DFT results

Q: What does optB88-vdW give for Cu3In2AlO6 in C2/m (under uniaxial strain of -1% in the [100] direction)?
A: The strain energy is 0.879 meV per atom and the uniaxial stress σ (positive in tension) is -2.129 GPa.

Q: What does MACE-MPA-0+D3(BJ) (machine-learned potential) give for Li2O in Fm-3m ((111) in-plane biaxial strain of +1.6%, no out-of-plane cell relaxation)?
A: The strain energy is 2.756 meV per atom and the average in-plane stress (tensile positive) is 3.332 GPa.

Q: What does MACE-MPA-0 (machine-learned potential) give for Sr2CaTi2O7 in I4mm (under uniaxial strain of -0.75% in the [001] direction)?
A: The strain energy is 0.466 meV per atom and the uniaxial stress σ (positive in tension) is -1.547 GPa.

Q: What does CHGNet 0.3.0 (machine-learned potential) give for TaNb4VN6 in P-6 (ε = +2% along [1-100], all other strain components zero)?
A: The strain energy is 3.235 meV per atom and the uniaxial stress σ (positive in tension) is 4.894 GPa.